{"compound": "clean RuO2(110) surface", "system": "ordered monolayer of the phosphonic acid C12H27O3P (R-PO(OH)2 → RPO3H* + H*, R = dodecyl, H* on a surface anion), 2-molecule cell, 3.4 molecules/nm²", "method": "rev-vdW-DF2", "remark": "not checked against measurements; r2SCAN+rVV10's magnetism here may be an artefact", "work function of the unfunctionalized surface [eV]": 5.68}